[DFT-HSE06] Cs2ScBr5 (space group #123): computed minimum direct band gap = 4.239 eV, G_VRH = 4.99 GPa, modulus of elasticity (Hill average) = 12.67 GPa, stiffness matrix element C11 = 15.63 GPa, stiffness matrix element C12 = 1.37 GPa, stiffness matrix element C13 = 4.82 GPa
[DFT-r2SCAN] ScAlO3 (scandium aluminate) (space group #194): direction-averaged hole mass mh (harmonic mean) = 0.921 m0
[PBE0-1/3] Mg2As2O7 (magnesium pyroarsenate) (space group #2): computed minimum direct band gap = 6.989 eV, median of the optical transition energies = 14.32 eV
[DFT-PBEsol] double perovskite Ba2MgUO6, +1% biaxial strain in the (111) plane: strain energy per atom = 2.078 meV/atom, average in-plane stress (tensile positive) = 2.151 GPa
[r²SCAN+D4] Mg6SeS2Te3 (space group P31m), +1% biaxial strain in the (0001) plane: cell volume per atom = 28.4 Å³ per atom
[AM05] LuZr4TiGe4 (space group #83): cell volume per atom = 18.9 Å³ per atom
[HISS] Ti2Ag (space group #63): density of states N(E) averaged over approximately EF ± 0.4 eV = 0.559 states/eV per atom, spin polarization around the Fermi energy = -22.78 %, largest single-site spin moment (m_max) = 0.988 μ_B
[DFT-HSE06] HfAgGe2 (space group #129): softest optical mode frequency at q = 0 (negative if unstable) = 72.23 cm-1
[WC] RuGe4 (space group P3121) (remark: doubtful: it includes the strain energy of another functional's geometry): formation energy per atom = -0.13 eV per atom
[DFT (LDA)] Cs2AlGaS4 (space group C2): cell volume per atom = 31.5 Å³ per atom
[DFT-PBEsol] MnP-type nickel germanide, +0.75% shear strain between [010] and [100]: computed energy band gap = 0.00 eV
[rMS-RPBEl] Au4Sn2BiSb (space group #3): density of states N(E) averaged over approximately EF ± 0.4 eV = 0.456 states/eV per atom
[DFT-HSE06] FeCu4CoAl6 (space group #38): density of states N(E) averaged over approximately EF ± 0.4 eV = 0.273 states/eV per atom
[optB88-vdW] Ti4InGeN2 (space group #187): computed energy band gap = 0.00 eV
[DFT (LDA)] MnFe2PtPd2 (space group #12) (remark: doubtful: it includes the strain energy of another functional's geometry): formation energy per atom = 0.02 eV per atom
[rSCAN] TiSiC2 (space group #160), R3m order with 38% unlike pairs (remark: doubtful: it includes the strain energy of another functional's geometry): formation energy per atom = -0.24 eV per atom